Simulation summary

crystal & space group & functional & enthalpy of mixing ΔH$_{mix}$ from the Fm$\bar{3}$m end members TiN and ScN [meV atom⁻¹] \\
\hline
ScTiN$_{2}$ & P4/mmm & SevenNet-0 (machine-learned potential) & 24.86 \\